Computed values

r2SCAN predicts that Al6N2P3As in P3m1, #156 has a computed band gap of 0.00 eV.
vdW-DF-cx gives Mo2W2NbTa3 in Pmm2, #25 a computed band gap of 0.00 eV.
PBEsol predicts that Li2Tl2STe3 in C2 (+1% biaxial strain in the (001) plane) has a computed band gap of 0.60 eV.
r2SCAN predicts that ZnCoLa in P-6m2, #187 (on the lattice of LaIrZn) has a computed band gap of 0.00 eV.
HSE06 gives CuZnPt2Ba4Sb4 in Imm2, #44 (-3% uniaxial strain along [001], other dimensions held) a computed band gap of 0.00 eV.
PBEsol+DMFT predicts that Ta2TiC2 in Immm, #71 (on the lattice of HfTa2C2) has a computed band gap of 0.00 eV.
HISS predicts that IrTeS2 in C2/m, #12 has a computed band gap of 0.00 eV.
rVV10 gives SnSi2Ge3 in Cm, #8 a computed band gap of 0.00 eV.
HSEsol gives D022 Ga3Nb (+1.6% uniaxial strain along [001], other dimensions held) a computed band gap of 0.00 eV.
HSE06 predicts that Pb3Ge5 in Amm2, #38 (+0.75% biaxial strain in the (010) plane) has a computed band gap of 0.00 eV.
HSE06 predicts that PbZnAs2 in I-42d, #122 has a computed band gap of 0.00 eV.
HSE06 gives dizirconium silicide in P-62m, #189 a computed band gap of 0.00 eV. When Zr2Si (tetragonal, I4/mcm) is measured, the band gap is 0 eV (metallic, no gap).
HSE03 predicts that Hf4CuC2S in P-6m2 has a computed band gap of 0.00 eV.
HSE06 predicts that Ti3GaN4 in Pm-3m has a computed band gap of 0.00 eV.
HSE06 gives IrNaTe2 in P6_3/mmc, #194 a computed band gap of 1.08 eV.
MS2 gives Ti6PdAu in Pm-3 a computed band gap of 0.00 eV.